Within r2SCAN+rVV10, cubic GeTe(110) covered by cubic ZnTe(110) is found to have a work of separation of 0.635 J/m², a shortest distance across of 2.72 Å and an interface dipole of 0.144 eV.

monoclinic HgCdO2(100) covered by cubic ScPtSb(110) was studied in r2SCAN+rVV10, where its work of separation equals 1.90 J/m², its shortest distance across equals 2.00 Å and its interface dipole equals -0.465 eV.